Computed values

compound & case & functional & remark & result \\
\hline
HfO2(-111) (monoclinic, hydroxylated, 2.3 terminal OH nm⁻² + 2.3 bridging OH nm⁻²) & surface Hf atom (bonded to 7 O and H; 2.0 Å below the adsorbate-free surface's top heavy atom) beside intact adsorbed trisilylamine, adsorbate coverage of 0.76 per nm² & PBEsol ΔSCF on r²SCAN+rVV10 geometries & its lab check passed, but had no case like this; its calibration, in a metal, may not carry over; less sure for a transition metal in a compound & BE(Hf 4f7/2) relative to E_vac of the surface prior to adsorption (single-line experimental calibration) 21.13 eV \\
bare (100)-oriented TiN surface & ordered monolayer of the phosphonic acid C8H19O3P (R-PO(OH)2 → RPO3* + H2, R = octyl), coverage 3.2 molecules nm⁻², 2 per surface cell & rev-vdW-DF2 & this kind of calculation missed its lab check; such tilts were far too large & average inclination of the tails to the substrate normal 55 degrees \\
gas-phase addition pathway from MoO2Cl2 + BH3 to MoH(O)(BH2O)Cl2 & - & PBE0-D3(BJ)//ωB97X-D3(BJ) & not checked against measurements & ΔHTS (298 K, singlet, step 2 of 2, vs. separated reactants) -62.4 kJ/mol \\
amorphous phase of In-Ga-Zn-O with 1:3:6 cation stoichiometry & Zn atom (bonded to 4 O; to 5 O without the defect; 1.87 Å from the defect) at an O vacancy (charge 0; the missing O was bonded to 4 Zn; nearest metals Zn at 1.6 Å, Zn at 1.7 Å, Zn at 1.8 Å, Zn at 1.9 Å and Zn at 2.7 Å) & HSE06 on r²SCAN geometries & such values missed their lab check; a learned potential made the glass & electric quadrupole interaction constant C_Q(⁶⁷Zn) -15.0 MHz \\
a-InGaZnO4 at a low density of 4.75 g/cm³ & In atom (bonded to 5 O; 3.66 Å from the defect) at an O vacancy holding one H (charge -1; as H on metal; the missing O was bonded to 2 In and 1 Ga; nearest metals Ga at 1.7 Å, In at 2.6 Å, Ga at 3.2 Å, Zn at 3.3 Å and In at 3.5 Å) & LAK on r²SCAN geometries & such values missed their lab check, which had only other elements; a learned potential made the glass; it may ionize in a larger cell; metals trap two of the electrons, and in HSE06 such forms are almost never as stable as charge +1 & ¹¹⁵In C_Q -237 MHz \\
lead-doped ZrO2 in the polar Pca2_1 phase, Pb on 3.12% of cation sites with compensating V_O on 1.56% of O sites & zero external stress, random alloy modelled by one Zr31PbO63 SQS & HSE06 & not checked against measurements & lattice constant a 5.285 Å; lattice constant b 5.056 Å; c lattice parameter 5.101 Å \\
gas-phase reaction Si(OMe)3(OSiMe3) → Si(OMe)3 + OSiMe3 & - & a collision-limit estimate on ωB97M-V//PBE0-D3(BJ) & not checked against measurements & log10 of the upper-bound first-order rate constant (s⁻¹) in the high-pressure limit at 200 °C -46.7; log10 of the upper-bound first-order rate constant (s⁻¹) in the high-pressure limit at 300 °C -35.0; log10 of the upper-bound first-order rate constant (s⁻¹) in the high-pressure limit at 400 °C -26.8 \\
lutetium-doped Hf0.5Zr0.5O2 in the polar Pca2_1 phase, Lu on 6.25% of cation sites with compensating V_O on 1.56% of O sites & (111)-oriented film, ε = -2% (biaxial), one Hf15Zr15Lu2O63 special quasirandom structure, monodomain, x1 along the long cell axis, x3 along P referenced to fluorite & r²SCAN+rVV10 & not checked against measurements & elastic stiffness constant C44 89 GPa; elastic stiffness constant C55 91 GPa; elastic stiffness constant C66 127 GPa \\
gas-phase dissociative electron attachment e⁻ + MoOCl(OtBu) → MoOCl⁻ + OtBu & - & ωB97M-V//ωB97X-D3(BJ) & not checked against measurements; a ground state's spin is unsure & thermodynamic energy threshold E_thr at 0 K 2.71 eV \\
aqueous SiCl2(OH)-Cl + H2O reaction (Si–Cl cleavage assisted by HF) & 3 additional explicit water molecules, 1 M etchant, associative mechanism & PBE0-D3(BJ)/SMD//B3LYP-D4 & this method missed its lab check & ΔG of the reactant complex vs. separated reactants (25 °C) 19.1 kJ/mol; free energy of TS1 (Si–O formation with H transfer) relative to the isolated reactants at 25 °C 50.9 kJ/mol; free energy of intermediate 1 (adduct) at 25 °C with respect to the separated reactants 31.2 kJ/mol; ΔG(separated reactants → TS2) at 25 °C with 2 H transfers in TS2 31.2 kJ/mol; Gibbs energy ΔG of the 2nd intermediate (addition complex) relative to the infinitely separated reactants at 25 °C 15.6 kJ/mol; ΔG(isolated reactants → TS3) at 25 °C with Si-Cl bond breaking and H transfer in TS3 27.5 kJ/mol \\
Ru(C2H5)(CO)(a) → Ru(C2H5)(a) + CO(a) on the ruthenium (10-15) surface & - & RPBE//rev-vdW-DF2 & - & activation energy from the adsorbed reactant 0.13 eV \\
CH3CH2CHC adsorbed on the (010) surface of ScSi with mixed Sc/Si termination (lattice parameters c < a < b) & - & rev-vdW-DF2 & this method missed its lab check; the program warned about an electronic state & ΔE_form (ref. CH4(g) and H2(g)) 3.42 eV \\
α-cristobalite SiO2(101) with 4.9 single silanols per nm² & etch step (*O)3Si(CF3) + HF(g) → (*O)3SiF + CHF3(g) (HF replacing CF3), 1.63 nm² cell & HSE06-D3(BJ)//r²SCAN+rVV10 with a ωB97M-V cluster correction & r2SCAN+rVV10 missed its lab check on barriers & intrinsic activation barrier (referenced to the adsorbed reactants) 2.56 eV; ΔETS vs. isolated reactants 1.89 eV; Ea,rev (from adsorbed products) 3.96 eV \\
gaseous ZrCl4(OH2)⁺ & doublet, cation of: aquatetrachlorozirconium & ωB97X-D3(BJ) & - & maximum Hirshfeld net spin (α − β) at any one chlorine centre 0.52; Hirshfeld spin population on the aqua ligand 0.0 \\
amorphous phase of In-Ga-Zn-O with 3:1:2 cation stoichiometry & O atom (bonded to 3 In and 1 Zn; 3.53 Å from the defect) at an O vacancy (charge +2; the missing O was bonded to 2 In, 1 Ga and 1 Zn; nearest metals In at 2.1 Å, In at 2.3 Å, Ga at 2.4 Å, Zn at 2.9 Å and Ga at 3.3 Å) & r2SCAN & not checked against measurements; a learned potential made the glass; includes a lasting rearrangement of the glass; without the cell's charged background, about 0.2 eV higher per unit of positive charge; with the core hole its sign may differ & O 1s BE shift (initial state only) vs. mean O BE of the defect-free film -0.07 eV; defect-induced initial-state shift in the O 1s binding energy of the same atom 0.05 eV \\
alpha-gallia & O-site C, q = +4, C relaxed into a vacancy–C_i-like complex, phonon–electron scattering omitted, n_def = 1 × 10^20 cm^-3 & r²SCAN + T-matrix and Boltzmann transport & this method missed its lab check on dopants that give free carriers & mean inverse phonon lifetime at 1.5 THz from the defect mass difference alone 0.00068 ns⁻¹; mean inverse phonon lifetime at 2 THz from the defect mass difference alone 0.0021 ns⁻¹; mean inverse phonon lifetime at 3 THz from the defect mass difference alone 0.0091 ns⁻¹; mean inverse phonon lifetime at 4 THz from the defect mass difference alone 0.024 ns⁻¹; mean inverse phonon lifetime at 6 THz from the defect mass difference alone 0.020 ns⁻¹; mean inverse phonon lifetime at 8 THz from the defect mass difference alone 0.26 ns⁻¹ \\